ZnCl2(100) (δ polymorph), reaction Zn* + 2 Cl* + SMe2(g) → Zn vacancy + ZnCl2(SMe2)(g) at a top Zn atom (originally bonded to 4 Cl), A = 1.82 nm² per surface cell
functional: RPBE//r2SCAN+rVV10
remark: not checked against measurements
overall reaction energy, normalised to the number of atoms removed: 0.72 eV